Formula, Space group, Method, Result, observed
NaCa₂EuF₈, "I4/mmm, no. 139", r2SCAN shifted to the HSE06 gap, "refractive index perpendicular to the c axis at 589 nm 1.43; n (E ∥ c, λ = 589 nm) 1.44", -
Bi2ZnSnO6, P21/c, r2SCAN shifted to the HSE06 gap, "real part of the refractive index for E ∥ b at 589 nm 2.42; refractive index (589 nm, 14° from c) 2.45; refractive index for 589 nm light polarised at an angle of 21° to the a-axis 2.47", -
BaNiSc2S4, Cmcm, r2SCAN shifted to the HSE06 gap, "n (E ∥ a, λ = 589 nm) 3.60; real part of the refractive index for E ∥ b at 589 nm 2.96; n (E ∥ c, λ = 589 nm) 4.67", -
La₂RhRuO₈, "P-1, no. 2", r2SCAN shifted to the HSE06 gap, "refractive index for 589 nm light polarised at an angle of 14° to the a-axis 2.39; real part of the refractive index at 589 nm with the electric field 27° off the b axis 3.01; refractive index (589 nm, 8° from c) 3.59", -
Na₅InO₄, "Pbca, no. 61", r2SCAN shifted to the HSE06 gap, "n (E ∥ a, λ = 589 nm) 1.76; real part of the refractive index for E ∥ b at 589 nm 1.74; n (E ∥ c, λ = 589 nm) 1.75", -
Cs₂Ag₂TiS₄, "P4₂/mcm, no. 132", r2SCAN+rVV10 shifted to the HSE06 gap, "refractive index perpendicular to the c axis at 589 nm 2.39; n (E ∥ c, λ = 589 nm) 2.29", -
tin selenide, "Cmcm, no. 63", r2SCAN+rVV10 shifted to the HSE06 gap, "n (E ∥ a, λ = 589 nm) 3.10; real part of the refractive index for E ∥ b at 589 nm 3.14; n (E ∥ c, λ = 589 nm) 5.86", SnSe (Pnma): refractive index 3.8 (at 589 nm)
ordered Cs₀.₂₅K₀.₂₅Na₀.₅I, "P2/m, no. 10", r2SCAN shifted to the HSE06 gap + SOC, real part of the refractive index for E ∥ b at 589 nm 1.82; refractive index for 589 nm light polarised at an angle of 4° to the a-axis 1.83; RI at 589 nm (close to the ab-plane normal) 1.84, -
RaBiBS₄, "C2/m, no. 12", r2SCAN shifted to the HSE06 gap + SOC, "refractive index for 589 nm light polarised at an angle of 32° to the a-axis 2.42; refractive index (589 nm, 21° from c) 2.76; real part of the refractive index for E ∥ b at 589 nm 3.13", -
BaMgZnO₃, "Cmcm, no. 63", r2SCAN shifted to the HSE06 gap, "n (E ∥ a, λ = 589 nm) 1.95; real part of the refractive index for E ∥ b at 589 nm 1.96; n (E ∥ c, λ = 589 nm) 1.95", -
AsSCl, "P2₁/c, no. 14", r2SCAN+rVV10 shifted to the HSE06 gap, refractive index for 589 nm light polarised at an angle of 7° to the a-axis 2.32; RI at 589 nm (close to the ab-plane normal) 2.53; real part of the refractive index for E ∥ b at 589 nm 2.55, -
C6H15SSb, P31c, r2SCAN+rVV10 shifted to the HSE06 gap, "refractive index perpendicular to the c axis at 589 nm 1.75; n (E ∥ c, λ = 589 nm) 1.82", -